First-principles data

Task: estimate the PET-OMat-S (machine-learned potential) result for trigonal HgGeNAs in P3m1.
Answer: volume per atom 20.7 Å^3/atom

Q: What does DFT (PBE) give for Ba3PbS2O10 in Cm?
A: The volume per atom is 18.3 Å^3/atom.

Q: What does DFT (PBEsol) give for trigonal ordered W0.5Mo0.5N in P3m1?
A: The volume per atom is 11.6 Å^3/atom.

Task: estimate the DFT (PBE) result for tetragonal YScN2 in P4/mmm.
Answer: volume per atom 13.2 Å^3/atom